| Crystal | Space group | measured | Method | Result |
|---|---|---|---|---|
| orthorhombic Sc-Sn compound Sc5Sn | Cmmm | - | r²SCAN | mass density 4.01 g cm⁻³; decomposition energy (negative if stable) 39 meV per atom; E_coh per atom 4.20 eV atom⁻¹; DOS(E_F) 0.79 per eV per atom |
| cubic hafnium zirconium nitride Hf3Zr3N | Fd-3m | - | r²SCAN | mass density 10.16 g cm⁻³; decomposition energy (negative if stable) 308 meV per atom; E_coh per atom 6.15 eV atom⁻¹; DOS(E_F) 0.85 per eV per atom |
| hexagonal yttrium rhenium carbide Y12Re5C15 | P-62m | - | r²SCAN | mass density 7.10 g cm⁻³; decomposition energy (negative if stable) 4 meV per atom; E_coh per atom 6.80 eV atom⁻¹; DOS(E_F) 0.19 per eV per atom |
| rhombohedral Fe-Al compound Fe8Al3 | R-3m | - | GGA-PBEsol | mass density 6.93 g cm⁻³; decomposition energy (negative if stable) 16 meV per atom; DOS(E_F) 0.74 per eV per atom |
| monoclinic silver indium tungsten oxide AgInW2O8 | P2/c | - | r²SCAN | mass density 7.89 g cm⁻³; decomposition energy (negative if stable) -23 meV per atom; E_coh per atom 5.64 eV atom⁻¹ |
| orthorhombic La2Te2S | Cmc2_1 | - | r2SCAN+rVV10 | mass density 5.66 g cm⁻³; decomposition energy (negative if stable) 41 meV per atom; E_coh per atom 5.38 eV atom⁻¹ |
| MnCo4Ga3 | Pmmm | - | r²SCAN | mass density 8.83 g cm⁻³; decomposition energy (negative if stable) 8 meV per atom; E_coh per atom 4.04 eV atom⁻¹; DOS(E_F) 0.35 per eV per atom |
| Cs2Hg2NiBr8 | C2/m | - | r2SCAN+rVV10 | mass density 5.36 g cm⁻³; decomposition energy (negative if stable) 72 meV per atom; E_coh per atom 2.53 eV atom⁻¹ |
| tetragonal Pd-Ag-Al compound Pd2Ag2Al | I4/mmm | - | GGA-PBEsol | mass density 10.00 g cm⁻³; decomposition energy (negative if stable) 15 meV per atom; DOS(E_F) 0.25 per eV per atom |
| orthorhombic titanium tungsten molybdenum boride Ti3W2MoB4 | Amm2 | - | r²SCAN | mass density 9.48 g cm⁻³; decomposition energy (negative if stable) 31 meV per atom; E_coh per atom 6.73 eV atom⁻¹; DOS(E_F) 0.26 per eV per atom |
| triclinic iridium niobium sulfide IrNb9S20 | P-1 | - | r2SCAN+rVV10 | mass density 4.70 g cm⁻³; decomposition energy (negative if stable) 53 meV per atom; E_coh per atom 5.45 eV atom⁻¹; DOS(E_F) 0.31 per eV per atom |
| Ti4SiN2 | Cmcm | - | r²SCAN | mass density 4.86 g cm⁻³; decomposition energy (negative if stable) 49 meV per atom; E_coh per atom 6.14 eV atom⁻¹; DOS(E_F) 0.51 per eV per atom |
| ilmenite-type CdTiO3 | - | density = 5.8 g/cm³ (ilmenite) | optB86b-vdW | mass density 5.82 g cm⁻³; decomposition energy (negative if stable) -25 meV per atom |
| Heusler Co2TiSn | Fm-3m | density = 8.49 g/cm³ (AlCu2Mn type, X-ray density) | r²SCAN | mass density 8.50 g cm⁻³; decomposition energy (negative if stable) -69 meV per atom; E_coh per atom 4.69 eV atom⁻¹; DOS(E_F) 0.21 per eV per atom |
| monoclinic barium gadolinium chloride BaGdCl5 | C2/c | - | r2SCAN+rVV10 | mass density 4.37 g cm⁻³; decomposition energy (negative if stable) -6 meV per atom; E_coh per atom 4.72 eV atom⁻¹ |
| Zr3Nb2Ge3 | P63/mcm | - | r2SCAN+rVV10 | mass density 7.62 g cm⁻³; decomposition energy (negative if stable) 18 meV per atom; E_coh per atom 6.29 eV atom⁻¹; DOS(E_F) 0.56 per eV per atom |
| trigonal barium iridium oxide Ba4Ir2O9 | P321 | - | r²SCAN | mass density 7.15 g cm⁻³; decomposition energy (negative if stable) 0 meV per atom; E_coh per atom 5.30 eV atom⁻¹ |
| triclinic copper nickel oxide Cu23NiO24 | P-1 | - | r2SCAN+U | mass density 6.12 g cm⁻³; decomposition energy (negative if stable) 17 meV per atom |
| monoclinic Sc8Se3S4 | C2/m | - | r²SCAN | mass density 4.07 g cm⁻³; decomposition energy (negative if stable) 71 meV per atom; E_coh per atom 5.27 eV atom⁻¹; DOS(E_F) 0.45 per eV per atom |
| SiTe3 | Pnma | - | r²SCAN | mass density 4.80 g cm⁻³; decomposition energy (negative if stable) 75 meV per atom; E_coh per atom 2.88 eV atom⁻¹ |
| orthorhombic thallium yttrium sulfide TlY6S4 | Cmcm | - | r²SCAN | mass density 5.54 g cm⁻³; decomposition energy (negative if stable) -7 meV per atom; E_coh per atom 5.30 eV atom⁻¹; DOS(E_F) 0.44 per eV per atom |
| tetragonal cesium tungsten nitride Cs3W2N5 | I4_1 | - | r²SCAN | mass density 5.98 g cm⁻³; decomposition energy (negative if stable) 27 meV per atom; E_coh per atom 4.83 eV atom⁻¹ |
| BaZn2(PO4)2 | P21/c | - | r²SCAN | mass density 3.96 g cm⁻³; decomposition energy (negative if stable) -35 meV per atom; E_coh per atom 5.16 eV atom⁻¹ |
| hexagonal praseodymium indium oxide PrInO3 | P6_3cm | - | r²SCAN | mass density 6.56 g cm⁻³; decomposition energy (negative if stable) 13 meV per atom |